IrIn6 [P4/mmm], at 4 GPa by DFT (PBEsol) (remark: without LO-TO splitting) -> highest zone-center phonon 177 cm-1
Sn5S4Se [R-3m] by HISS+SOC -> volume 24.9 Å³/atom
Au2Ga2SeS3 [Cm] by r2SCAN meta-GGA -> formation energy -0.46 eV/atom
InAl4As4Sb [I-4m2] by r2SCAN meta-GGA -> density 4.250 g/cm³, mean distance to the nearest neighbour 2.510 Å, lattice constant a 4.145 Å, lattice constant c 29.29 Å, mean distance from the In site to its 4 nearest neighbours 2.621 Å
AlHfPd2 [P4/mmm] by HSE06 hybrid DFT -> volume 16.1 Å³/atom
ScZrGa [P4/nmm] by DFT-LDA -> volume 19.3 Å³/atom
HfTiMoNi [P4mm] by DFT (PBEsol) -> density of states within about 0.2 eV of the Fermi level 0.873 states/eV per atom, shear modulus (Hill average) 57.74 GPa, Young's modulus (Hill average) 155.6 GPa, elastic constant C11 258.8 GPa, elastic constant C12 143.7 GPa, elastic constant C13 112.3 GPa
Sr2AuCu [Amm2] by HSEsol+SOC -> density of states within about 0.2 eV of the Fermi level 0.464 states/eV per atom, mean Fermi velocity 5.601 10⁵ m/s
RbLiZrF6 [P312], lattice fixed to that of CsLiZrF6 by DFT-LDA -> theoretical smallest direct gap 6.972 eV
Hf4Ga2CN [P-3m1] by HSE12s (remark: doubtful: the average over energy may be far from the value at the Fermi level itself, and can even change the other way) -> density of states within about 0.2 eV of the Fermi level 0.278 states/eV per atom
CoAuAgIn2 [P3m1] by MACE-MPA-0 (machine-learned potential) -> formation energy 0.06 eV/atom
ScAsO3 [R3m] by DFT (PBEsol) -> static dielectric constant 10.0
In2CoNiSb2 [R3m], -0.5% (10-10) biaxial strain by PET-OMat-S (machine-learned potential) -> volume 20.1 Å³/atom
Cd2HfO4 [C2/m], +2.25% (001) biaxial strain by DFT (PBEsol) -> volume 13.9 Å³/atom
TaCu2Al [P4/mmm] by DFT (PBEsol) -> resistivity at 300 K 30.0 μΩ cm
InSbO3 [R3m] by DFT (PBEsol) -> formation energy -1.41 eV/atom
In4N3Sb [Pmm2] by PET-OMAD-S (machine-learned potential) -> formation energy 0.15 eV/atom
titanium orthosilicate (TiSiO4) [P63mc] by rigid-ion Morse (force field) -> volume 20.0 Å³/atom
Cu3GeS4 [I-42m], lattice fixed to that of Ag3GeS4 by r²SCAN+SOC -> theoretical band gap 0.00 eV
V4FeW3 [Im-3m] by HSE06 hybrid DFT -> density of states within about 0.2 eV of the Fermi level 0.380 states/eV per atom
Ba2SbO6 [Fm-3m] by DFT (PBEsol) -> elastic constant C11 69.03 GPa, elastic constant C12 38.06 GPa, elastic constant C44 -2.16 GPa
Zn2CdHgS3Se [Amm2], under biaxial strain of +2.25% in the (100) plane, other dimensions fixed by HSE06 hybrid DFT -> theoretical smallest direct gap 1.358 eV, energy relative to the unstrained cell 10.54 meV/atom, mean in-plane stress, positive in tension 3.046 GPa
BeCd2Zn2Te5 [Imm2] by HISS -> theoretical smallest direct gap 2.434 eV
zinc tin trioxide (ZnSnO3) [Amm2] by vdW-DF-cx -> formation energy -1.40 eV/atom
MnIr2 [Cmmm], uniaxial [010] strain of +2.4% by r2SCAN meta-GGA -> lattice constant a 3.804 Å, lattice constant b 11.90 Å, lattice constant c 3.724 Å, density 17.32 g/cm³, mean distance to the nearest neighbour 2.662 Å, longest distance from Ir to its first shell of neighbours 2.776 Å
Cu2HgZrSe2Te2 [Fmm2], +1% (100) biaxial strain by PET-OMat-S (machine-learned potential) -> energy relative to the unstrained cell 1.209 meV/atom, mean in-plane stress, positive in tension 0.710 GPa
Mo2H [I41/amd] by SG4 -> volume 11.0 Å³/atom
CsKSb2SSe3 [P1], -0.75% (001) biaxial strain by DFT (PBEsol) (remark: without LO-TO splitting) -> highest zone-center phonon 317 cm-1
Rb2AgRhH6 [P-3m1] by DFT (PBEsol) -> hole mass (harmonic mean over directions) 1.268 m_e, shear modulus (Hill average) 10.63 GPa, Young's modulus (Hill average) 27.51 GPa, elastic constant C11 33.21 GPa, elastic constant C12 11.89 GPa
Cs2LiWF6 [Fm-3m] by PET-MAD-S 1.6 (machine-learned potential) -> lowest optical phonon at the zone centre (negative if imaginary) -26.29 cm⁻¹
TiRh4Pt [F-43m] by SevenNet-l3i5 (machine-learned potential) -> formation energy -0.15 eV/atom
KLi2VO4 [I-42m] by HSE06 hybrid DFT -> theoretical band gap 5.61 eV